| Crystal | Space group | System | Functional | Remark | Result |
|---|---|---|---|---|---|
| pristine RuAl (110) facet | - | F atom (bonded to C; one of 6 alike) of intact adsorbed hexafluoroacetylacetone (enol), adsorbate coverage of 1.00 per nm² | r2SCAN ΔSCF on r2SCAN+rVV10 geometries | not checked against measurements | core-level F 1s binding-energy shift (relative to F bonded to C in gaseous Hhfac, a mean over 6 such atoms, after adding the adsorbate-free surface's work function) -2.29 eV; initial-state part of the F 1s shift (relative to F bonded to C in gaseous Hhfac, a mean over 6 such atoms, after adding the adsorbate-free surface's work function) -0.33 eV; final-state (screening) part of the F 1s shift (relative to F bonded to C in gaseous Hhfac, a mean over 6 such atoms, after adding the adsorbate-free surface's work function) -1.96 eV |
| c-BN:Cd (F-43m) with Cd_B on 3.12% of B sites, 2.7×10²¹ cm⁻³ | - | periodic dopants in the neutral charge state, lattice vectors of the r2SCAN-relaxed undoped host, spin-orbit effects omitted | r2SCAN | not checked against measurements; the valence band edge is ill-defined | doping-induced energy shift of the lowest VBM sublevel, majority spin -0.536 eV; weight of the valence band maximum (VBM) state in its lowest split level, majority spin 54 %; ΔE_VBM (doped − undoped, 2nd-lowest sublevel, maj. spin) 0.571 eV; 2nd-lowest E_v sublevel spectral weight (majority spin) 39 % |
| β-Si3N4(0001) with a mixed termination of 6.0 OH nm⁻² and 6.0 NH nm⁻² | - | etch step (*N)2(*NH)Si(OH) + HF(g) → (*N)2(*NH)SiF + H2O(g) (HF replacing OH), computational cell spanning 1.50 nm² in the surface plane | r2SCAN+rVV10 | the surface is metastable, as it has a lower form | change in zero-point energy upon adsorption, before reaction 0.08 eV; ZPE(separated products) − ZPE(separated reactants) 0.00 eV |
| α-quartz SiO2 | P3221 | S on O's site next to Sn on Si's site, net spin 0 μB at charge +2 and 1 μB at charge +1, in a metastable form at charge +2 | HISS | it has rearranged away from the named sites; one charge is never the lowest (negative U); a lower electronic state was found; one vibration describes it poorly; such values missed their lab check | Huang–Rhys S of the final charge state +2 after a vertical transition at the geometry of charge state +1 89; effective vibrational energy ħΩ of the charge +2 state along the +2/+1 configuration coordinate 29 meV; Huang–Rhys S of the final charge state +1 after a vertical transition at the geometry of charge state +2 190; effective vibrational energy ħΩ of the charge +1 state along the +2/+1 configuration coordinate 19 meV |
| bare CoSi2(111), ending in a Si-Co-Si trilayer | - | C atom (bonded to 3 H and N; C-N 1.44 Å) of intact adsorbed Al(NMe2)3, coverage 0.91 per nm² | r2SCAN ΔSCF on r2SCAN+rVV10 geometries | its lab check passed, but had no case like this; the hole is probably overscreened in this small cell | C 1s BE (vs. E_F, one-point calibration to experiment) 285.14 eV |
| gas-phase dissociative ionization e⁻ + Pt(C2Me2)(CO)2 → Pt(C2Me2)(CO) + CO⁺ + 2 e⁻ | - | C2Me2: 2-butyne | PBE0-D3(BJ)//ωB97X-D3(BJ) | not checked against measurements | thermochemical threshold at 0 K 15.52 eV |
| Pd_3 supported on non-terminated Si(100) with a p(2×2) buckled-dimer structure | - | not reacted with the substrate | rev-vdW-DF2 | the same calculation in r2SCAN+rVV10 missed its lab check; may include a change of the surface itself; an atom lies within the surface; rests on an intact structure that is metastable against reacting with the surface; the flat form isn't level | flat-lying to heaped or upright conversion energy 0.69 eV |
| Mg at the (11-22)[1-100] symmetric tilt grain boundary in hcp Ru | - | substituting for Ru, 4.23 solute atoms per nm² | r2SCAN + Landauer transport | this method missed its lab check on pure metals' clean boundaries; may not be converged | added area-specific resistance vs. the undoped boundary 0.253 fΩ m²; specific resistance 0.645 fΩ m²; electron reflection coefficient R (mean) 52.0 %; ballistic Landauer conductance per unit area 0.8065 ×10¹⁵ S/m² |